Simulation summary

r2SCAN meta-GGA run on Mg2Ir5GaB2 (space group P4/mbm), Zn substituting for Ga, 1 in 4 finished: density of states within about 0.4 eV of the Fermi level = 0.285 states/eV per atom
HSE06 hybrid DFT run on Al3AuRu2, slab model of the (110) surface, film thickness ~11 Å, plane indexed on the ordered lattice, In replacing the outermost Al atoms finished: work function = 4.32 eV
DFT-LDA run on In4Ba9 (space group I4/m, no. 87), (101) facet, 16.2 Å slab finished: work function = 0.83 eV
HSE06 hybrid DFT run on K2CsBr3 (space group I4/mmm, no. 139) finished: volume = 41.9 Å³ per atom